Computed values

compound; space group; method; remark; ω_max(Γ) [cm^-1]
cubic Mn2NiSn; F-43m; r2SCAN meta-GGA; "not the ground state; doubtful: the result may have an error that comes from the set-up or the analysis; without LO-TO splitting"; 236